## Mg2SiO4 (P-3m1), under uniaxial strain of -2.4% in the [1-100] direction
r²SCAN results
lattice constant a: 5.848 Å
lattice constant c: 4.790 Å
density: 3.239 g/cm³
mean distance to the nearest neighbour: 1.760 Å
shortest distance from O to its first shell of neighbours: 1.615 Å
longest distance from O to its first shell of neighbours: 1.653 Å
experiment: unstrained Mg2SiO4 (forsterite, Pnma): density = 3.2 g/cm³ (specific gravity)

## Mg2ZnIn (Cmmm), with the lattice vectors of Mg2AuIn
PBEsol results
remark: doubtful
mean Fermi velocity: 9.953 10⁵ m/s

## Ti2CoRuPt2Al2 (C222)
r²SCAN results
formation energy: -0.91 eV/atom

## Mg2Hg2ZnTe5 (R3m)
PBEsol results
calculated band gap: 0.30 eV

## BiCuO4 (Cmmm), biaxial ε∥ = -0.5%, (001) plane
PET-OMat-S (machine-learned potential) results
volume: 12.2 Å³/atom

## Zr2AuAg (Pmmm), on the lattice of Zr2AuZn
HSE06 results
calculated band gap: 0.00 eV

## Zn2Cd3HgO6 (P1)
r²SCAN results
calculated band gap: 0.00 eV

## full-Heusler LiRh2Si
PBEsol+DMFT results
largest lasting moment of a d shell in the paramagnet: 0.016 μB
largest instantaneous moment of a d shell: 1.130 μB
mass enhancement of the quasiparticles: 1.087

## Ni4TeS3 (Pm)
TM results
density of states within about 0.2 eV of the Fermi level: 0.731 states/eV per atom

## GeS2 (I-42d), under uniaxial strain of +1.2% in the [110] direction
PBEsol results
energy relative to the unstrained cell: 0.175 meV/atom
uniaxial stress, positive in tension: 0.205 GPa

## Sn4CdSeTe4 (R3m), with the lattice vectors of Sn4GeSeTe4
r2SCAN+rVV10 results
density of states within about 0.2 eV of the Fermi level: 0.116 states/eV per atom

## BaMg4O5 (C2/m)
LDA results
remark: doubtful
electron effective mass: 0.38 m_e